r2SCAN meta-GGA run on normal C-C bond near the interface between SiO2 and the polar faces of 4H-SiC (model 4), 1.1 Å into the 4H-SiC from interface 1, the Si face, (0001), of 4H-SiC against SiO2, total charge 0, reaction: C-C + H2 → C-H + H-C (remark: one path at one site in one model; not checked against measurements) finished: initial-state energy relative to the isolated neutral site and gas-phase H2 = 0.14 eV, apparent activation energy relative to the separated neutral site and gas-phase H2 = 3.44 eV, E_FS − E(site⁰) − E(H2, gas) = -0.08 eV
HSE06 hybrid DFT run on an O vacancy near the interface of HfO2/SiO2 on Si(001), 0.3 Å into the Si from interface 1, the upper (001) face of Si against SiO2, total charge 0, reaction: Si-Si + H2 → Si-H + H-Si (remark: one path at one site in one model; not checked against measurements) finished: initial-state energy relative to the isolated neutral site and gas-phase H2 = -0.20 eV, apparent activation energy relative to the separated neutral site and gas-phase H2 = 2.19 eV, E_FS − E(site⁰) − E(H2, gas) = 0.63 eV
HISS run on oxygen vacancy near the a-HfO2/a-In3GaZn2O8 interface, 2.9 Å into the amorphous In3GaZn2O8 from interface 1, total charge 0, reaction: the O vacancy + H2 → 2 H on its cations (remark: one path at one site in one model; the reactants have a lower arrangement; not checked against measurements) finished: initial-state energy relative to the isolated neutral site and gas-phase H2 = 0.96 eV
r2SCAN meta-GGA run on an O vacancy near the interface of Si4O5N2 on Si(001), 1.9 Å into the amorphous Si4O5N2 from interface 1, total charge 0, reaction: Si-Si + H2 → Si-H + H-Si (remark: one path at one site in one model; not checked against measurements) finished: initial-state energy relative to the isolated neutral site and gas-phase H2 = 0.37 eV, apparent activation energy relative to the separated neutral site and gas-phase H2 = 2.14 eV, E_FS − E(site⁰) − E(H2, gas) = 0.02 eV